Calculated properties

GaCo4Ti3 (R-3m); r2SCAN; theoretical density: 7.28 g/cm^3; formation energy ΔEcp relative to the most competing phases: -5 meV per atom; atomisation energy per atom: 4.94 eV/atom; density of states at the Fermi level: 0.28 per eV per atom
aluminium orthovanadate (AlVO4) (Cmcm); r2SCAN; theoretical density: 3.65 g/cm^3; formation energy ΔEcp relative to the most competing phases: 21 meV per atom; atomisation energy per atom: 6.11 eV/atom
PbAl4O7 (Pmn21); r2SCAN; theoretical density: 4.37 g/cm^3; formation energy ΔEcp relative to the most competing phases: 56 meV per atom; atomisation energy per atom: 6.00 eV/atom
NaCl-type stannous telluride; r2SCAN+rVV10; theoretical density: 6.46 g/cm^3; formation energy ΔEcp relative to the most competing phases: -39 meV per atom; atomisation energy per atom: 3.27 eV/atom; vs experiment: density = 6383 kg/m³ (rock salt, 300 K), cohesive energy = 568 kJ/mol (heats of formation)